DFT results

- Mg2PaPuO8 (Cmmm): r²SCAN shifted to the HSE06 gap theoretical E_onset − Eg 0.25 eV, direct absorption onset at α = 10 μm⁻¹ 3.26 eV, α_direct at λ = 589 nm 0.00 per μm, maximum theoretical PV efficiency for a 0.5-micrometer-thick absorber (direct absorption only) 10.8 %